DFT results

At the rVV10 level, C18H18Br2N2O2 (space group P-1) shows a hole effective mass (harmonic mean over directions) of 3.703 m_0.
According to DFT (PBEsol), In2HfZrF10 (space group Cm) (lattice fixed to that of In2ZrTiF10) (remark: doubtful) has a hole effective mass (harmonic mean over directions) of 1.123 m_0.
At the r2SCAN+rVV10 level, Au2SiSe2S (space group Cmc2_1) shows a hole effective mass (harmonic mean over directions) of 0.834 m_0.
According to mBJ, Li8SnPbO8 (space group Amm2) (on the lattice of Li8SnGeO8) has a hole effective mass (harmonic mean over directions) of 1.553 m_0.